With r2SCAN, we obtain for PdNi6AgIn4 in Pmm2 an atomic volume of 16 Å³/atom.
Calculations on a sheet of HfNBr in Pmmn (2 layers) with optB88-vdW yield an EA of 4.2 eV.